{"compound": "α-cristobalite SiO2(101) with a single-silanol density of 4.9 nm⁻²", "system": "band of the O-H stretch of hydrogen-bonded OH bonded to Si (the lower in wavenumber of 2 such; one mode per cell) at the reacting site after the step O-SiMe3* + SiH2(NEt2)2 → O-SiH2(NEt2)* + SiMe3(NEt2) (earlier: SiMe3(NMe2) binds at O-H and loses NMe2 as HNMe2), 1.6 nm² cell", "method": "rev-vdW-DF2", "remark": "the product may have lower forms", "mean length of the stretching bonds [Å]": 1.019}